Simulation summary

formula  space group  functional  remark  alloy formation enthalpy from the Pmm2 parent compounds Sc$_2$CuGa$_3$ and Sc$_2$AgGa$_3$ [meV atom⁻¹]
Sc4CuAgGa6  Fmm2  BEEF-vdW  doubtful: the cell and its end members may not have kept one structure  3.501